Compound, System, Method, Remark, Result
atomic H adsorbed on Si-terminated tetragonal MoSi2(112) precovered with 4.0 N(CH3)2 per nm², 1.24 nm² cell, rev-vdW-DF2, -, minimum adsorbate–surface H–Si distance 1.52 Å
atomic H adsorbed on Ni/Si-terminated NiSi(111) precovered with 2.6 H per nm², surface cell area 1.54 nm², rev-vdW-DF2, "the layer rearranges into a higher form than its reference, and a lower one may exist", minimum adsorbate–surface H–Si distance 1.50 Å
H adatom on Co/Si-terminated CoSi(100) at an initial Si adatom coverage of 14.1 nm⁻², surface cell area 1.56 nm², rev-vdW-DF2, -, minimum adsorbate–surface H–Si distance 1.51 Å
H adatom on Mo(110) already carrying 14.3 Si atoms/nm², surface cell area 1.75 nm², rev-vdW-DF2, the surface itself rearranges, minimum adsorbate–surface H–Si distance 1.51 Å
"SiH3(NiPr2) adsorbed on bare Si(100), with buckled dimers (p(2×2))", "coverage 0.85 per nm², intact", r2SCAN+rVV10, "at best metastable, as a reacted form is lower in r2SCAN+rVV10", shortest H-Si bond length between adsorbate and surface 1.67 Å; largest-magnitude change in Si-H bond length on adsorption (signed) 0.122 Å; largest-magnitude change in Si-N bond length on adsorption (signed) -0.027 Å; largest-magnitude change in C-N bond length on adsorption (signed) 0.012 Å
H adatom on Si-terminated NbSi2(10-12), -, rev-vdW-DF2, -, minimum adsorbate–surface H–Si distance 1.62 Å; minimum adsorbate–surface H–Nb distance 2.05 Å